Simulation summary

compound, space group, case, functional, result
AgHgI2, P-1, -, r2SCAN+rVV10, formation energy per atom -0.28 eV/atom
VNi15Ge4, P4/mmm, -, r2SCAN, per-atom electron population of the occupied Ge(4p) states 3.1; occupied Ge 4p band centre relative to EF -5.10 eV
SrNi4Sn2, I4/mcm, -, r2SCAN, average Bader charge of Sr 1.34 e; average Bader charge of Ni -0.37 e; average Bader charge of Sn 0.06 e
AcRuSiH, P4/nmm, Ru-99 Mossbauer data, r2SCAN, Ru IS vs. Ru metal -0.31 mm/s; quadrupole coupling eQV_zz at the Ru site 0.66 mm/s; Vzz(Ru) 8.58 ×10²¹ V/m²; EFG asymmetry parameter η at the Ru site 0.00